According to WC, In2Cu3 in C2/m has a density of states N(E) averaged over approximately EF ± 0.2 eV of 0.297 states/eV per atom.